Calculated properties

a free-standing (111) film of 6 cation layers cut from monoclinic (P21/c) ZrO2 (bare, doped with 2 Gd for Zr and 1 O vacancy per 49 Å² cell, dopants in the outermost cation layer) was studied in r2SCAN on r2SCAN+rVV10 geometries (remark: not checked against measurements), where its energy of solution of bixbyite Gd2O3 with formation of monoclinic ZrO2 equals -0.305 eV per Gd and its doping-induced change in the vacuum level difference (dopant-side surface minus opposite surface) equals -0.28 eV.